DFT results

We ran r2SCAN meta-GGA on orthorhombic Al8SiO14 (Pmc21, no. 26) and found that its electron Frohlich coupling is 2.22, its electron polaron binding is 208 meV and its electron polaron mass is 1.1 m_e.

When orthorhombic lead titanium oxide (Pb15TiO17) (Pmm2, no. 25) is calculated with r2SCAN+rVV10 and r2SCAN, the electron Frohlich coupling is 1.36, the electron polaron binding is 71 meV, the electron polaron mass is 0.73 m_e, the hole Frohlich coupling is 2.53, the hole polaron binding is 135 meV and the hole polaron mass is 4.1 m_e.